Calculated properties

Crystal, Symmetry, System, Theory, Result
CoCuIn3(11-20) surface, "P3m1, trigonal", slab thickness = 8.8 Å, r²SCAN, mean NN distance 2.601 angstrom; distance between the top and bottom atomic planes of the slab 6.973 angstrom; minimum distance between any two atoms 2.538 angstrom
magnesium aluminium oxide (MgAl2O4), "Cmcm, orthorhombic", "H_{O} (next to 4 Al), 1 of 40 replaced", PBEsol, energy of substitution 7.44 eV